Simulation summary

Compound, Case, Theory, Remark, Result
a-SiO2 (4.1 F/nm²), "C atom (bonded to 2 H, C and Si) of intact adsorbed (3-aminopropyl)triethoxysilane, areal coverage of 0.69 per square nanometer", PBEsol ΔSCF on r²SCAN+rVV10 geometries, "its lab check passed, but had no case like this; one small patch, and a learned potential made the glass; the surface is metastable, as it has a lower form", "EB(C 1s) (adsorbate-free surface E_vac = 0, calibrated to one experimental line) 289.90 eV"
vitreous GeSe2, "reaction Ge-Se + H2S → Ge-SH + H-Se of one molecule with one Ge-Se bond, reaction product at one 2.4 Å bond chosen for a low-energy saddle point, where the attacked Ge had 4 Se neighbours and the leaving Se had 2 Ge, its other bond lying at 81° to this one", r²SCAN+rVV10, a learned potential made the glass, attacked-Ge Bader charge 1.08 e; AIM charge on the departing selenium atom -0.30 e; Bader charge on the S atom of the molecule -0.38 e; net atomic charge of the transferred H from Bader analysis 0.02 e
the reaction C2H5* → CH3CH* + H* on Si-terminated HfSi(210) (axes b < c < a), -, harmonic transition-state theory on RPBE//rev-vdW-DF2, -, "log10 k_fwd (s⁻¹) at 200 °C 3.8; log10 k_fwd (s⁻¹) at 300 °C 5.3; log10 k_fwd (s⁻¹) at 400 °C 6.4; log₁₀(k_−1/s⁻¹), reverse step, per site with θ = 1 for each reacting adsorbate, T = 300 °C 4.3"
reaction SiH3CH3* → CH3* + SiH3* on Ru/Si-terminated CsCl-type RuSi(110) precovered with 7.2 Cl per nm², simulation cell of 0.97 nm² in the surface plane, harmonic transition-state theory on r²SCAN+rVV10//rev-vdW-DF2, "the same calculation in rev-vdW-DF2 missed its lab check on clean surfaces' barriers; the surface itself rearranges; the layer rearranges into a higher form than its reference, and a lower one may exist; the barrier may be too high, as the path starts above the reactants' lowest state", "log₁₀(k_−1/s⁻¹), reverse step, per site with θ = 1 for each reacting adsorbate, T = 300 °C 4.0"